Computed values

We ran DFT-r2SCAN on rhombohedral Zr3NbC2N2 (R-3m) and found that its formation energy is -1.41 eV per atom.